Computed values

At the r2SCAN+U level, the (100) surface of TmCrF6 in Fm-3m (remark: 4f levels left out) shows a valence band maximum below the vacuum level of 7.7 eV.
According to DFT-r2SCAN, a (10-11)-oriented surface of Ba₃P₂S₈ (barium orthothiophosphate) in P-3m1, #164 has a valence band maximum below the vacuum level of 5.4 eV.
According to DFT-r2SCAN, Al₃Sr₃N₅ (10-1) in P-1, #2 has a valence band maximum below the vacuum level of 2.5 eV.
According to DFT-r2SCAN, the (10-14) surface of MgCdO2 in R-3m has a valence band maximum below the vacuum level of 5.1 eV.
According to DFT-r2SCAN, IrKS₂ (10-14) in R-3m, #166 has a valence band maximum below the vacuum level of 3.8 eV.
At the r2SCAN+rVV10 level, Bi₂GeO₅ (310) in Cmc2₁, #36 shows a valence band maximum below the vacuum level of 6.4 eV.
According to DFT-r2SCAN, the (11-1) surface of KTlSiSe3 in C2/m has a valence band maximum below the vacuum level of 4.8 eV.
At the DFT-r2SCAN level, β-gallium(III) selenide (010) in Cc, #9 shows a valence band maximum below the vacuum level of 5.7 eV.
At the DFT-r2SCAN level, Li₃BP₂O₈ (10-1) in P-1, #2 shows a valence band maximum below the vacuum level of 6.8 eV.
According to DFT-r2SCAN, scheelite-type zirconium germanate (001) has a valence band maximum below the vacuum level of 7.8 eV.
According to r2SCAN+rVV10, the (100) surface of Sr3GeO in Pnma has a valence band maximum below the vacuum level of 1.9 eV.
At the DFT-r2SCAN level, a (010)-oriented surface of SiSe (silicon monoselenide) in Cmc2₁, #36 shows a valence band maximum below the vacuum level of 4.9 eV.
According to r2SCAN+D4, the (01-1) surface of P4O7Se in P-1 has a valence band maximum below the vacuum level of 6.7 eV.
According to r2SCAN+rVV10, SiI₂Br (001) in C2/m, #12 has a valence band maximum below the vacuum level of 6.8 eV.
According to DFT-r2SCAN, Nb₂Ba₂O₇ (010) in Cmcm, #63 has a valence band maximum below the vacuum level of 7.2 eV.
At the DFT-r2SCAN level, Ca₄P₆O₁₉ (01-1) in P-1, #2 shows a valence band maximum below the vacuum level of 7.9 eV.
According to r2SCAN+rVV10, alpha-zinc metaphosphate (110) has a valence band maximum below the vacuum level of 8.2 eV.
According to r2SCAN+rVV10, ordered Hg₀.₂Cd₀.₈Te (11-20) in R3m, #160 has a valence band maximum below the vacuum level of 5.4 eV.
According to r2SCAN+rVV10, Cd₃Te₂S (11-20) in P3m1, #156 has a valence band maximum below the vacuum level of 5.7 eV.
At the r2SCAN+rVV10 level, the (100) surface of Li2SrSnTe4 in I-42m shows a valence band maximum below the vacuum level of 6.0 eV.
According to DFT-r2SCAN, the (10-11) surface of Sr2H3I in P-3m1 has a valence band maximum below the vacuum level of 4.4 eV.
According to DFT-r2SCAN, CuSbSe (100) in Pbcn, #60 has a valence band maximum below the vacuum level of 4.6 eV.
At the r2SCAN+rVV10 level, MgSiAsP (012) in I2₁2₁2₁, #24 shows a valence band maximum below the vacuum level of 5.5 eV.
At the DFT-r2SCAN level, a (0001)-oriented surface of Rb₂Te (rubidium telluride) in P6₃/mmc, #194 shows a valence band maximum below the vacuum level of 3.1 eV. As measured, Rb2Te (phase not stated) has an ionisation energy of 3.7 eV (photoemission threshold).